Computed values

We ran transition-state theory on ωB97M-V//r2SCAN+rVV10 on the reaction O-H* + HfCp(NMe2)3 → O-Hf(C5H5)(NMe2)2* + HNMe2 (HfCp(NMe2)3 = (cyclopentadienyl)tris(dimethylamido)hafnium) at a full inhibitor layer of methanesulfonic acid (bound by MeSO3H + OH* → CH3SO3* + H2O; 3.4 per nm²) on amorphous SiO2 with 4.1 OH per nm² (1.45 nm² cell, gas at 10 Pa) (remark: not checked against measurements; a spectator ligand has slipped on or left its metal; from a constrained structure, not a true saddle; one patch of a glass that a learned potential made; the slab has a lower form; with estimated vibrations) and found that its log10 of the net rate per site in s⁻¹, ignoring competing reactions (150 °C) is -19.2, its log10 of the net rate per site in s⁻¹, ignoring competing reactions (250 °C) is -16.5 and its log10 of the net rate per site in s⁻¹, ignoring competing reactions (350 °C) is -14.6.